Simulation summary

Q: What does DFT (r2SCAN) give for a neutral Se interstitial in Al4BaSe7 in No. 7 (24-atom supercell, elemental reference states)?
A: The defect formation enthalpy ΔH_f is 1.5 eV.

Task: estimate the PET-OMat-S (machine-learned potential) result for neutral Zr on the Nb site in NbTi4ZrN6 in No. 156 (48-atom supercell, elemental reference states) (remark: doubtful: the cells may differ in a second way, such as a distortion that only some of them made, so their differences needn't come from the stated change).
Answer: defect formation enthalpy ΔH_f -1.6 eV

Q: What does r2SCAN+rVV10+SOC give for a neutral Ru-site vacancy (next to 4 Nb and 8 Ru) in CoRu5NbTa in No. 123 (32-atom supercell, elemental reference states)?
A: The defect formation enthalpy ΔH_f is 2.5 eV.

Task: estimate the PET-MAD-S 1.6 (machine-learned potential) result for a neutral Sn-site vacancy (next to 1 Se and 5 Te) in Sn2Ge4SeTe5 in No. 1 (24-atom supercell, elemental reference states).
Answer: defect formation enthalpy ΔH_f 0.6 eV

Task: estimate the PET-OMat-S (machine-learned potential) result for a neutral In interstitial in Y6PdIn2 in P-62m (27-atom cell, from the pure elements).
Answer: defect formation enthalpy ΔH_f 0.6 eV

Task: estimate the DFT (PBEsol) result for a neutral Ta vacancy in TaRuP in Pnma (24-atom cell, from the pure elements).
Answer: defect formation enthalpy ΔH_f 2.7 eV

Task: estimate the DFT (PBEsol) result for neutral La on the Y site (site 1 of 2) in ScY3La2Te6 in No. 2 (36-atom supercell, elemental reference states).
Answer: defect formation enthalpy ΔH_f -0.5 eV

Task: estimate the SevenNet-0 (machine-learned potential) result for a neutral Pb vacancy (site 2 of 2) in Pb3CdSeTe3 in Pmmm (32-atom cell, from the pure elements).
Answer: defect formation enthalpy ΔH_f 1.2 eV

Q: What does PET-OMat-S (machine-learned potential) give for neutral Sc on the In site in In3Ru2Sc3 in No. 157 (24-atom supercell, elemental reference states)?
A: The defect formation enthalpy ΔH_f is -0.1 eV.

Q: What does hybrid DFT (HSE06) give for a neutral O-site vacancy (4-fold site) in NaO2Br in No. 14 (32-atom supercell, elemental reference states) (remark: doubtful: it includes the strain energy of another functional's geometry)?
A: The defect formation enthalpy ΔH_f is 0.0 eV.

Task: estimate the TM result for a neutral F interstitial in PdRb2F5 in No. 123 (32-atom supercell, elemental reference states) (remark: doubtful: it includes the strain energy of another functional's geometry).
Answer: defect formation enthalpy ΔH_f -1.3 eV

Q: What does DFT (r2SCAN) give for a neutral Si-site vacancy (site 5 of 5) in GeSi5 in No. 187 (48-atom cell, Si-rich growth conditions) (remark: doubtful: the cell, or its vacuum, may be too small for this result)?
A: The defect formation enthalpy ΔH_f is 2.9 eV.

Task: estimate the DFT (r2SCAN) result for a neutral Au-on-Ca antisite in BaCaAu2 in Fm-3m (32-atom cell, from the pure elements).
Answer: defect formation enthalpy ΔH_f 0.5 eV

Task: estimate the DFT (PBEsol) result for a neutral vanadium-site vacancy (site 1 of 8) in CoIrV2Si2 in No. 6 (48-atom supercell, elemental reference states).
Answer: defect formation enthalpy ΔH_f 4.4 eV

Q: What does DFT (r2SCAN) give for a neutral Au-on-Ti antisite in TiPd4Au3 in I4/mmm (32-atom cell, from the pure elements)?
A: The defect formation enthalpy ΔH_f is 1.8 eV.

Q: What does MACE-MPA-0 (machine-learned potential) give for a neutral Ti-on-Al antisite (site 1 of 3) in Ti4TaAl5 in P2/m (30-atom cell, from the pure elements)?
A: The defect formation enthalpy ΔH_f is 0.8 eV.

Task: estimate the MACE-MPA-0 (machine-learned potential) result for a neutral Pb-on-S antisite in Pb2STe in R-3m (32-atom cell, from the pure elements).
Answer: defect formation enthalpy ΔH_f 2.2 eV

Task: estimate the WC result for a neutral Sn vacancy in ZrRu2Sn in P4/mmm (32-atom cell, from the pure elements) (remark: doubtful: it includes the strain energy of another functional's geometry).
Answer: defect formation enthalpy ΔH_f 4.1 eV

Q: What does hybrid DFT (HSE06) give for a neutral Ba-site vacancy (14-fold site) in Al5GaSrBa4 in No. 187 (33-atom supercell, elemental reference states) (remark: doubtful: it includes the strain energy of another functional's geometry)?
A: The defect formation enthalpy ΔH_f is 1.5 eV.

Task: estimate the vdW-DF-cx result for a neutral Hf-on-Zr antisite in Hf3ZrP4 in P3m1 (32-atom cell, from the pure elements) (remark: doubtful: it includes the strain energy of another functional's geometry).
Answer: defect formation enthalpy ΔH_f 0.3 eV

Q: What does PET-OMat-S (machine-learned potential) give for a neutral As vacancy (site 1 of 5) in Ga6As5Sb in P3m1 (36-atom cell, from the pure elements)?
A: The defect formation enthalpy ΔH_f is 2.3 eV.

Q: What does DFT (PBEsol) give for a neutral Cl-site vacancy (site 2 of 2) in LaNa2KCl6 in No. 146 (30-atom supercell, elemental reference states)?
A: The defect formation enthalpy ΔH_f is 4.3 eV.

Q: What does DFT (PBEsol) give for a neutral In-site vacancy (5-fold site) in In4Rb in No. 139 (25-atom cell, In-rich growth conditions)?
A: The defect formation enthalpy ΔH_f is 1.1 eV.

Task: estimate the DFT-LDA result for a neutral O-site vacancy (site 4 of 4) in ordered Sn0.75Ge0.25O2 in No. 47 (24-atom supercell, elemental reference states) (remark: doubtful: it includes the strain energy of another functional's geometry).
Answer: defect formation enthalpy ΔH_f 4.5 eV